Computed values

Crystal, Space group, Functional, Remark, net magnetic moment μ [μB per atom]
TaCo, No. 221, LDA, not the ground state, 0.0